DFT results

rVV10 predicts that BaBi₂O₄ (space group R3̄m, #166) has an energy of formation of -1.81 eV/atom. SevenNet-l3i5 (machine-learned potential) predicts that Sc₂Co₃Ir (space group R3̄m, #166) has a shear modulus (Hill average) of 45.77 GPa, a Young's modulus (Hill average) of 125.0 GPa, an elastic constant C11 of 243.5 GPa, an elastic constant C12 of 132.6 GPa, an elastic constant C13 of 113.5 GPa and an elastic constant C33 of 203.7 GPa.